First-principles data

Calculations on Y3Cu2Au (P4/mmm, no. 123) with GGA-PBEsol yield a bulk modulus of 84 GPa. Calculations on Ru2CoAl2 (I4/mmm, no. 139) with GGA-PBEsol yield an orbital contribution to the magnetic moment of the most magnetic element of 0.093 μ_B, a Poisson's ratio νH in the Hill approximation of 0.279, a polycrystalline longitudinal sound velocity of 6.499 km/s, a polycrystalline shear wave velocity of 3.601 km/s and an elastic-constant Debye temperature TD of 506.9 K.